Task: estimate the PET-OMat-S (machine-learned potential) result for Sc2MnMoO6 (R3).
Answer: Hill-averaged shear modulus GH 54.72 GPa, isotropic Young's modulus in the Voigt–Reuss–Hill (VRH) scheme 147.2 GPa, C11 254.9 GPa, C12 142.8 GPa, C13 110.4 GPa and C33 208.3 GPa

Task: estimate the PET-OMat-S (machine-learned potential) result for tetragonal Ti4MnCu (P4/mmm).
Answer: Hill-averaged shear modulus GH 37.12 GPa, isotropic Young's modulus in the Voigt–Reuss–Hill (VRH) scheme 101.5 GPa, C11 215.3 GPa, C12 84.28 GPa, C13 100.4 GPa and C33 152.7 GPa

Task: estimate the SevenNet-l3i5 (machine-learned potential) result for monoclinic RuRhCo4 (C2/m).
Answer: Hill-averaged shear modulus GH 78.94 GPa, isotropic Young's modulus in the Voigt–Reuss–Hill (VRH) scheme 209.2 GPa, Poisson's ratio (Voigt–Reuss–Hill average) 0.325, isotropic aggregate VP 5.661 km/s, shear sound speed (polycrystalline) 2.884 km/s and Debye temperature from elastic constants 411.1 K

Task: estimate the PET-OMat-S (machine-learned potential) result for rhombohedral Mg2ScNi9 (R-3m).
Answer: Hill-averaged shear modulus GH 66.64 GPa, isotropic Young's modulus in the Voigt–Reuss–Hill (VRH) scheme 173.0 GPa, C11 238.1 GPa, C12 103.0 GPa, C13 86.24 GPa and C33 260.6 GPa

Task: estimate the MACE-MPA-0 (machine-learned potential) result for Sn3Ge3Se5Te (P3m1).
Answer: Hill-averaged shear modulus GH 11.00 GPa, isotropic Young's modulus in the Voigt–Reuss–Hill (VRH) scheme 28.98 GPa, C11 64.71 GPa, C12 21.20 GPa, C13 20.99 GPa and C33 22.18 GPa

Task: estimate the PET-MAD-S 1.6 (machine-learned potential) result for rhombohedral Ta2NbMo3 (R-3m) (on the lattice of Hf2NbMo3).
Answer: Hill-averaged shear modulus GH 61.15 GPa, isotropic Young's modulus in the Voigt–Reuss–Hill (VRH) scheme 166.0 GPa, C11 289.0 GPa, C12 157.6 GPa, C13 150.7 GPa and C33 255.4 GPa

Task: estimate the rVV10 result for rhombohedral VS2H (R3m) (on the lattice of NbS2H).
Answer: Hill-averaged shear modulus GH 20.84 GPa, isotropic Young's modulus in the Voigt–Reuss–Hill (VRH) scheme 49.67 GPa, C11 114.0 GPa, C12 42.80 GPa and C13 0.94 GPa

Task: estimate the SevenNet-l3i5 (machine-learned potential) result for ZrNb5Ir2 (P-4m2).
Answer: Hill-averaged shear modulus GH 34.20 GPa, isotropic Young's modulus in the Voigt–Reuss–Hill (VRH) scheme 97.09 GPa, C11 269.4 GPa, C12 177.7 GPa, C13 175.6 GPa and C33 225.9 GPa